Simulation summary

glaserite-type K₁.₅Na₀.₅CrO₄ (-2% isotropic strain within the (101̄0) plane) was studied in DFT (PBEsol) (remark: doubtful), where its electron effective mass equals 3.95 m0.
Sn2Zn3O5 (space group R3m) was studied in DFT (PBEsol) (remark: doubtful: the gap is so narrow that the bands may be inverted), where its electron effective mass equals 0.58 m0.
Within SCAN, In3BN4 (space group P3m1) is found to have an electron effective mass of 0.07 m0.
Within DFT (PBE), tetragonal ordered CdZr₀.₅Ti₀.₅O₂S (space group I4mm, tetragonal) is found to have an electron effective mass of 0.36 m0.
YAl3N4 (space group C2/m) was studied in GLLB-SC, where its electron effective mass equals 0.38 m0.
trigonal ZrSnS₃Se (space group P3m1, trigonal) (+1.5% biaxial (0001) strain at constant perpendicular cell length) was studied in r²SCAN+rVV10, where its electron effective mass equals 0.61 m0.
Within PBEsol+U, K2LiVS4 (space group Fddd) is found to have an electron effective mass of 1.81 m0.
AlNbO4 (space group P-4m2) (at 20 GPa) was studied in DFT (LDA) (remark: doubtful), where its electron effective mass equals 0.68 m0.
PbCdSe2 (space group R-3m) (at 1 GPa) was studied in DFT (PBEsol) (remark: doubtful: the gap is so narrow that the bands may be inverted), where its electron effective mass equals 0.19 m0.
orthorhombic ordered MgS₀.₅Se₀.₂₅Te₀.₂₅ (space group Imma, orthorhombic) (Imma ordering, 62% unlike pairs) was studied in DFT (PBE), where its electron effective mass equals 0.27 m0.
Within DFT (LDA), hexagonal MoSeTe (space group P6̄m2, hexagonal) (remark: doubtful) is found to have an electron effective mass of 0.47 m0.
Within DFT (PBE), tetragonal CdPbTe₂ (space group P4̄m2, tetragonal) is found to have an electron effective mass of 0.25 m0.
rhombohedral Na₄HgSb₂ (space group R3̄m, rhombohedral) was studied in WC, where its electron effective mass equals 0.17 m0.
rhombohedral BAlAsSb (space group R3m, rhombohedral) was studied in DFT (PBE), where its electron effective mass equals 0.34 m0.
orthorhombic SiO₂ (space group Pna2₁, orthorhombic) (+3% biaxial (001) strain at constant perpendicular cell length) was studied in PBE+D3(BJ), where its electron effective mass equals 0.56 m0. In experiments on SiO2 (amorphous), the electron mass is 0.5 m_e (film, tunnelling effective mass, thermally grown thin oxide, Fowler-Nordheim tunnelling).
trigonal ordered W₀.₅Mo₀.₅S₁.₅Te₀.₅ (space group P3m1, trigonal) (-1.5% isotropic strain within the (0001) plane) was studied in DFT (LDA), where its electron effective mass equals 0.50 m0.
Within DFT (PBE), monoclinic Li₂CuTeS₃I (space group Cm, monoclinic) (-1% isotropic strain within the (010) plane) is found to have an electron effective mass of 0.36 m0.
Within revTPSS, orthorhombic KScHf₂O₆ (space group Amm2, orthorhombic) (remark: doubtful) is found to have an electron effective mass of 1.95 m0.
Within DFT (PBEsol), LiAgCS3 (space group Cc) is found to have an electron effective mass of 1.94 m0.
Within PBE+D3, Al2AsSb (space group Pmm2) is found to have an electron effective mass of 0.16 m0.
Hf2ZrO6 (space group P-3m1) (on the lattice of Hf2TiO6) was studied in DFT (PBEsol), where its electron effective mass equals 0.82 m0.
Within DFT (LDA), trigonal ordered Cd₀.₅Zn₀.₅S (space group P3m1, trigonal) (+3% isotropic strain within the (0001) plane) is found to have an electron effective mass of 0.12 m0.
Within DFT (r2SCAN), norsethite BaMgC₂O₆ (space group R3̄m, rhombohedral) (+0.75% isotropic strain within the (101̄0) plane) is found to have an electron effective mass of 0.92 m0.
CdHgZn2S4 (space group Cm) (-3.6% biaxial strain in the (010) plane) was studied in DFT (PBEsol), where its electron effective mass equals 0.11 m0.